Computed values

crystal; symmetry; case; method; strain energy per atom [meV/atom]; average of the two in-plane principal stresses (tension taken as positive) [GPa]
tetragonal SrZrO₃; I4/mcm, no. 140; +1.2% biaxial strain in the (001) plane; CHGNet 0.3.0+D3(BJ) (machine-learned potential); 2.949; 2.753
alpha-Si3N4; P31c; -1.5% biaxial strain in the (11-20) plane; PBEsol; 6.994; -7.004